* Hf<sub>2</sub>Pd (#139), crystal structure from r2SCAN: r2SCAN with spin–orbit coupling G/A (ballistic) across (001) 0.570 ×10¹⁵ S/m², G/A (ballistic) across (100) 0.619 ×10¹⁵ S/m², G/A (ballistic) across (110) 0.601 ×10¹⁵ S/m², G/A (ballistic) across (101) 0.615 ×10¹⁵ S/m², G/A (ballistic) across (111) 0.604 ×10¹⁵ S/m²
* Lu3Ru (Pnma), r2SCAN structure, axes c < a < b: LAK G/A (ballistic) across (111) 0.183 ×10¹⁵ S/m²